Calculated properties

| formula | space group | system | theory | remark | result |
|---|---|---|---|---|---|
| otherwise clean (11-20)-oriented InN surface | - | reaction NH3(g) + Cl* → NH2* + HCl(g) (exchange with a surface group; the molecule's H atom bonds to the surface group's Cl atom, and the rest of the molecule stays on the surface) at a surface In atom, H adsorbed on a neighbouring N atom, 1.40 nm² slab cell | RPBE//r2SCAN+rVV10 | not checked against measurements; no saddle was found; the reference surface relaxed to a lower form; the surface rearranged as it relaxed | energy barrier measured from the adsorbed state 2.42 eV |
| Si0.5Ge0.5(100)(2×1) with two H per dimer (one on each atom) | - | etch step (*Ge)(*GeH)(*Si)SiH + H2O2(g) → (*GeH)(*Si)SiH(OH) + *Ge(OH) (H2O2 breaking the Si-Ge back bond), 1.22 nm² surface cell, reaction at Si breaking its 2.40 Å bond, initial-state bond distances 1.49 Å (H), 2.36 Å (Si), 2.40 Å (Ge) and 2.45 Å (Ge) | rev-vdW-DF2//r2SCAN+rVV10 | not checked against measurements; one random arrangement of the alloy | relative energy of the product (separated reactants = 0) -3.46 eV |
| HfO2 | Pca21 | C on O's site next to a vacancy of O, charge +3, spin 1/2, on the O site with 3 Hf at a mean 2.10 Å and the O site with 4 Hf at a mean 2.18 Å, about C1 symmetry, nucleus: O with 4 Hf at 2.12 to 2.32 Å, 2.77 Å from the atom with the most spin | HSE06 | the electron may be partly the host's own | atomic p spin population ρp (PAW sphere) 0.022 electrons |
| hydroxylated α-cristobalite SiO2(101) (single silanols, 4.9 OH/nm²) | - | band of the umbrella of CH3 bonded to Si (3 modes per cell) at the reacting site before the step O-SiMe3* + [AlMe2(OiPr)]2 → O-Al2Me3(OiPr)2* + SiMe4 (earlier: SiMe3(NMe2) binds at O-H and loses NMe2 as HNMe2), cell covering 1.6 square nanometres | rev-vdW-DF2 | not checked against measurements | infrared intensity per cell for polarization perpendicular to the surface 17 km/mol |
| amorphous In-Ga oxide (In:Ga = 1:1) | - | Ga atom (bonded to 5 O; 3.33 Å from the defect) at interstitial H (charge -1; as H on metal; nearest metals In at 1.8 Å, In at 2.2 Å, In at 2.5 Å, Ga at 3.0 Å and Ga at 3.2 Å) | HSE06 on r2SCAN geometries | such values missed their lab check; a learned potential made the glass; usually not the lowest form at this charge | C_Q (e²qQ/h) of ⁷¹Ga 10.5 MHz |
| amorphous InGaZnO_x (In/Ga/Zn molar ratio 3/1/2) | - | O atom (bonded to 1 In and 3 Zn; 3.94 Å from the defect) at an O vacancy (charge +2; the missing O was bonded to 2 In, 1 Ga and 1 Zn; nearest metals In at 2.0 Å, Ga at 2.1 Å, In at 2.6 Å, Zn at 2.8 Å and Zn at 3.2 Å) | HSE06 on r2SCAN geometries | such values missed their lab check; a learned potential made the glass; includes a lasting rearrangement of the glass; the sign means little, as η is near 1 | ¹⁷O quadrupole coupling constant (C_Q) 2.95 MHz |
| a-In-Zn-O (cation ratio In:Zn = 2:1) | - | O atom (bonded to 4 In; 3.15 Å from the defect) at interstitial H (charge -1; as H on metal; nearest metals Zn at 1.8 Å, In at 1.9 Å, Zn at 2.3 Å, Zn at 2.9 Å and In at 3.5 Å) | HSE06 on r2SCAN geometries | such values missed their lab check; a learned potential made the glass; usually not the lowest form at this charge | ¹⁷O quadrupole coupling constant (C_Q) 2.23 MHz |
| β-Si3N4(10-10) slab capped with 4.5 NH2/nm² and 4.5 NH/nm² | - | etch step (*N)SiF3 + HF(g) → *NH + SiF4(g) (HF breaking the last Si-N back bond, with a neighbouring group of the surface as the proton's relay; once the site has reacted with 2 HF; the site also has a dative bond to *NH2), computational cell spanning 1.32 nm² in the surface plane | HSE06-D3(BJ)//r2SCAN+rVV10 | not checked against measurements | reactant adsorption energy (negative if bound) -0.77 eV; ΔE (separated reactants → separated products) -0.24 eV; energy of the adsorbed products relative to the separated reactants -0.67 eV; desorption energy E_des of the volatile product 0.43 eV |
| otherwise clean GaN(10-10) with one Si placed in the nearest top site of like kind that is not bonded to the site | - | reaction H* + H* → H2(g) (recombinative desorption) at two bonded surface atoms (Ga-H and N-H), cell cross-section 1.32 nm² parallel to the surface | HSE06-D3(BJ)//r2SCAN+rVV10 | not checked against measurements | reaction energy with products at infinite separation 2.02 eV; reaction energy with products still adsorbed 1.82 eV; energy of desorption of the gaseous product 0.20 eV |
| alpha-Al2O3 | R-3c | C on Al's site next to F on O's site, charge +1, spin 1/2, about C1 symmetry | PBEsol on HSE06 geometries | - | combined contribution of all aluminum atoms to the net spin magnetisation 0.06 electrons; combined contribution of all carbon atoms to the net spin magnetisation 0.63 electrons; combined contribution of all fluorine atoms to the net spin magnetisation 0.00 electrons; combined contribution of all oxygen atoms to the net spin magnetisation 0.31 electrons |
| OH adsorbed on Mo(110) already carrying 1.7 C6H6 adsorbates per square nanometre | - | 1.75 nm² of surface per periodic cell | rev-vdW-DF2 | - | shortest O–Mo bond length between adsorbate and surface 2.15 Å; O–H bond distance in the adsorbate 0.97 Å |
| initially bare TiN(100), then modified (added F: 22.4 per nm²) | - | recoil ejection of TiF from the surface, kick along the outward normal to the group TiF as a whole, which has 5 Ti-N bonds to the surface and whose Ti lies 1.77 Å below the highest atom, 0.71 nm² cell at 0 K | r²SCAN | - | ⟨d(Ti-N)⟩ to the surface before the kick 2.15 Å; Ti–F distance inside the group before the recoil kick 1.76 Å; net charge of the group from Bader analysis before the impulse 1.49 e; net Bader charge of the kicked titanium atom prior to recoil 2.06 e; average net atomic charge (Bader) per N atom bonded to it before the recoil is applied -1.59 e |
| adsorbed CH3NCH2 on Si-terminated Mo5Si3(110) | - | - | rev-vdW-DF2 | this method missed its lab check | adsorption energy (negative values indicate binding) -2.30 eV; E_form (ref. CH4(g), NH3(g), H2(g)) 0.81 eV |
| a-In-Ga-O (cation ratio In:Ga = 3:1) | - | O atom (neighbours Ga at 1.97 Å (which has 5 O), In at 2.24 Å (4 O), In at 2.24 Å (6 O), In at 2.28 Å (5 O); 2.61 Å from the defect) at an O vacancy (charge 0; the missing O was bonded to 3 In and 1 Ga; nearest metals In at 1.7 Å, In at 2.0 Å, Ga at 2.4 Å, In at 2.7 Å and In at 3.6 Å) | HSE06 ΔSCF on r2SCAN geometries | not checked against measurements; a learned potential made the glass | O 1s XPS binding energy shift vs. the mean over O atoms in the defect-free film 0.26 eV |
| a-In-Zn-O (cation ratio In:Zn = 1:2) | - | In atom (bonded to 6 O and 1 H; to 6 O without the defect; 2.19 Å from the defect) at interstitial H (charge -1; as H on metal; nearest metals Zn at 1.6 Å, In at 2.2 Å, Zn at 2.4 Å, In at 3.1 Å and Zn at 3.1 Å) | r²SCAN | not checked against measurements; a learned potential made the glass; usually not the lowest form at this charge; without the cell's charged background, about 0.2 eV higher per unit of positive charge; with the core hole its sign may differ | ΔEB(In 1s, initial state) with respect to the pristine-film In average -0.08 eV; initial-state chemical shift of the In 1s XPS binding energy from the same atom's defect-free value 0.12 eV |
| Ta/Ir(111) (single adatom, 3% biaxial tensile strain) | - | - | transition-state theory on PBEsol with r2SCAN+rVV10's prefactor | not checked against measurements | single-path hopping rate in the most favorable direction at 25 °C 210 s⁻¹; single-path hopping rate in the most favorable direction at 100 °C 23000 s⁻¹; single-path hopping rate in the most favorable direction at 250 °C 4.6e+06 s⁻¹; single-path hopping rate in the most favorable direction at 400 °C 8.7e+07 s⁻¹ |
| amorphous In-Zn oxide (In:Zn = 1:1) | - | Zn atom (bonded to 4 O; 3.90 Å from the defect) at interstitial H (charge -1; as H on metal; nearest metals Zn at 1.6 Å, Zn at 1.7 Å, In at 3.3 Å, Zn at 3.5 Å and In at 3.6 Å) | LAK on r2SCAN geometries | such values missed their lab check; a learned potential made the glass; usually not the lowest form at this charge | ⁶⁷Zn quadrupolar coupling constant C_Q 33.2 MHz |
| RuCl4 + CH3CH(CH3)OH → Ru(CH3CH(CH3)O)Cl3 + HCl (protonolysis, gas phase) | - | - | ωB97X-D3(BJ) | a ground state's spin is unsure | ΔSr(T = 298 K, P = 1 bar) -24.7 J/(mol K); ZPE correction to ΔH_rxn -9.4 kJ mol⁻¹ |
| V_O–H complex near the Al2SiO5/GaN(0001) interface | - | 1.1 Å into amorphous Al2SiO5 from interface 2 (N face, (000-1), of GaN) | TASK | one site in one model; the passivant doesn't stay bonded at the defect; includes a wider rearrangement of the stack; its depth differs with its charge; the same calculation in HSE06 missed its lab check | thermodynamic charge transition level ε(+3/+1) referenced to the GaN valence band maximum 1.69 eV |
| interstitial H near the interface of HfO2 on GaAs(110) | - | 0.2 Å into the GaAs from interface 2, the lower (110) face of GaAs against HfO2, bonded to 1 O at charge +1, bonded to 2 Hf at charge -1 | HISS | one site in one model; one charge is only metastable; its depth differs with its charge; the same calculation in HSE06 missed its lab check | thermodynamic charge transition level ε(0/-1) referenced to the GaAs valence band maximum -0.14 eV |
| unsupported 6-cation-layer ZrO2 (101) slab cleaved from the tetragonal P42/nmc phase | - | indexed to 3.6 Å × 3.6 Å × 5.2 Å, uncovered surfaces, 1 Ce for Zr per 45 Å² of cell area, dopants in the subsurface cation layer | r2SCAN+rVV10 | this method missed its lab check | E(Ce at site) − E(Ce at mid-film), negative if favorable -0.024 eV per Ce |
| CCO(a) → CO(a) + C(a), RuAl(110), Al/Ru termination | - | - | rev-vdW-DF2 | not checked against measurements | ΔEr (each adsorbed species calculated separately) -1.13 eV |
| ZrN (100) surface, bare before adsorption, with 19.1 × 10¹⁴ S atoms/cm² adsorbed | - | reaction 1/2 S2(g) → S(surface), simulation cell with a 0.84 nm² cross-section parallel to the surface | RPBE//r2SCAN+rVV10 | not checked against measurements; a rebuilt layer, which a real surface needn't reach; the slab may be too thin | coverage-averaged reaction energy, 0 → this coverage -0.93 eV; avg. reaction energy, initial coverage 14.3 nm⁻², final coverage as stated -0.06 eV |
| amorphous La2Si2O7 | - | reaction La-O + H2 → La-H + H-O of one molecule with one La-O bond, at one 2.36 Å bond picked for a low transition state and for a low product, with the attacked La bonded to 7 O, and the leaving O to 3 La at angles of 109° and 110° to the bond | PBE0-D3(BJ) on r2SCAN+rVV10 geometries | the same calculation in r2SCAN+rVV10 missed its lab check on reaction energies; a learned potential made the glass; other bonds change too; the search is unsure in glasses with a metal; the attacked bond doesn't fully break | product-state energy with the free molecule plus empty glass as the zero of energy (negative = more stable) -0.31 eV |
| monoclinic gallium oxide | - | nearest-neighbor Al_{Ga}–Fe_{Ga} pair, charge 0, spin 5/2, on the Ga site with 6 O at a mean 2.00 Å and the Ga site with 6 O at a mean 2.00 Å, about C1 symmetry, nucleus: O with 2 Ga at 1.87 to 2.01 Å, 1 Al at 2.00 Å and 1 Fe at 2.13 Å, 2.13 Å from the atom with the most spin | DD-PBE0 on HSE06 geometries | - | isotropic part of the ¹⁷O hyperfine tensor -9.18 MHz; axial component of the ¹⁷O hyperfine tensor, (A∥ − A_iso)/2 -2.64 MHz; ¹⁷O NQCC -2.68 MHz; Voronoi spin population of the atom 0.071 electrons |
| isolated Br atom on free-standing graphene containing a 21.8° tilt GB composed of five- and seven-membered rings | - | atom at the site where it lands | r2SCAN+rVV10 | - | vertical distance from the central plane of the sheet 3.00 Å; partial charge on Br (Bader) -0.49 e; magnetic moment of Br inside the projector-augmented-wave sphere 0.27 Bohr magnetons; smallest separation between the guest bromine and any carbon atom of the host sheet 3.02 Å; greatest distance by which a membrane atom is displaced 0.06 Å |
| Si(SiH3)2(OH)-H + F⁻ + NH4⁺ (aq), Si-H bond cleavage (Si cluster) | - | 3 additional explicit water molecules, 1 M preassociated etchant, associative pathway | ωB97M-V/SMD//B3LYP-D4 | this method missed its lab check | Gibbs free energy barrier at 25 °C (largest rise from the reactants or any preceding minimum) 70.9 kJ mol⁻¹; log10 of the reaction rate per bond in 1/s from the Eyring equation at 25 °C with the preassociated etchant complex at 1 M 0.4 |
| amorphous Nb2O5 network | - | reaction Nb-O + NH3 → Nb-NH2 + H-O of one molecule with one Nb-O bond, attack on the Nb of an NbO5 unit at one 3.39 Å bond chosen for a low saddle point, leaving O shared by 2 Nb at 113° and 134° to that bond | r2SCAN on r2SCAN+rVV10 geometries | the same calculation in r2SCAN+rVV10 missed its lab check on reaction energies; a learned potential made the glass; other bonds change too; the search is unsure in glasses with a metal; the attacked bond doesn't fully break; counted from a lower form of the glass | product-state energy with the free molecule plus empty glass as the zero of energy (negative = more stable) -0.21 eV |
| gaseous SiCpH2 | - | name: (cyclopentadienyl)dihydridosilicon | G0W0@ωB97X-D3(BJ)//ωB97X-D3(BJ) | not checked against measurements | BE of occupied level 1 (levels counted from the highest, degeneracies grouped) 7.9 eV; BE of occupied level 2 (levels counted from the highest, degeneracies grouped) 8.7 eV; BE of occupied level 3 (levels counted from the highest, degeneracies grouped) 8.9 eV; BE of occupied level 4 (levels counted from the highest, degeneracies grouped) 10.1 eV; BE of occupied level 5 (levels counted from the highest, degeneracies grouped) 10.4 eV; BE of occupied level 6 (levels counted from the highest, degeneracies grouped) 12.2 eV |
| zinc-blende GaSb | F-43m | Si on Sb's site next to a vacancy of Sb, in its lowest form at each charge | HSE06 | a charge isn't stable at this strain; not checked against measurements | ΔEf (q = +2, EF = E_VBM) at a hydrostatic volume change ΔV/V0 = -1.5% 72 meV; strain-induced change in formation energy of the defect in charge state +2 with the Fermi level at the valence band maximum, most favourable orientation, (001) biaxial strain of -2% 228 meV; formation enthalpy change of the defect in charge state +2 with uniaxial loading along [110] to -1% strain, preferred orientation, Fermi energy at the valence-band edge 142 meV |
| titanium monosilicide (TiSi) | Pnma | Co_{Ti} defect | RPBE on r2SCAN geometries | - | magnetic moment on the Co atom 0.16 Bohr magnetons |
| Ag(111) + 6.9 H/nm² (adsorbed on the bare surface) | - | removal of one surface atom as AgH(g), simulation cell with a 0.86 nm² cross-section parallel to the surface | rev-vdW-DF2//r2SCAN+rVV10 | not checked against measurements; an upper bound | energy of removal at the most favourable site found, using surface ligands where any are needed 2.83 eV |